Ni(CO)* → Ni* + CO* on the Ni/Si-terminated NiSi(111) surface / rev-vdW-DF2 / Ni-C separation at the saddle point for the dissociating bond: 2.71 Å / ν_imag of the transition state (magnitude, slab frozen): 92 cm⁻¹ / Bader charge on the adsorbate in the transition state (net): -0.86 e / ZPVE correction to the forward barrier height: -0.04 eV
the reaction Ni(CH3N(CH3)CH2C(CH3)O)* → Ni* + CH3N(CH3)CH2C(CH3)O* on Al/Ni-terminated NiAl(110) / rev-vdW-DF2 / Ni-C separation at the saddle point for the dissociating bond: 2.66 Å / ν_imag of the transition state (magnitude, slab frozen): 70 cm⁻¹ / Bader charge on the adsorbate in the transition state (net): -1.57 e / ZPVE correction to the forward barrier height: -0.03 eV